We ran r2SCAN on r2SCAN+rVV10 geometries on a surface As atom (bonded to 3 In, and to In of the adsorbate; 0.3 Å below the adsorbate-free surface's top heavy atom) beside the adsorbed product of the step InMe3 → InMe2* + Me* on clean InAs(110) surface (at a coverage of 0.64/nm²) (remark: the product may have lower forms) and found that its Q_Bader of As (ground state) is -0.84 e and its final-state partial charge on As from Bader analysis, including the charge of the core hole is -0.84 e.